Simulation summary

In the lab, Rb2CeO3 (high-temperature, α-NaFeO2 type, R-3m) shows a density of 4.94 g/cm³ (powder). We ran HSE on Rb2CeO3 (C2/m) and found that its calculated minimum direct band gap is 4.16 eV, its density is 5.22 g/cm³ and its E_compound − E_competing phases is -51 meV/atom.

We ran the RPA on formation and cohesion (on r2SCAN's orbitals) on Ti3CuO (Cmcm) and found that its cohesive energy in the random-phase approximation is 5.09 eV/atom.